Calculations on the aqueous equilibrium [TaO(OH)4(H2O)]⁻ + C3H4O4 ⇌ [TaO(C3H2O4)(OH)2(H2O)]⁻ + 2 H2O (ligand, in any protonation state: malonate) with ωB97M-V/SMD//B3LYP-D4 with 12 explicit outer waters plus a DLPNO-CCSD(T) correction found without them (remark: not checked against measurements, and ωB97M-V/SMD's mean absolute error on binding constants is 1.8 log units) yield a log K_eq at 25 °C of 10.8.
With r²SCAN+rVV10, we obtain for polar orthorhombic HfO2 with Ce substituting for 6.25% of the cations (film orientation (111), biaxial strain 0%, alloy model: one Hf30Ce2O64 SQS, domain state: single, tensor axes: 1 = long axis, 3 = P direction from the fluorite reference) (remark: not checked against measurements) a clamped-film piezoelectric coefficient d33,f along the film normal of -2.26 pm/V.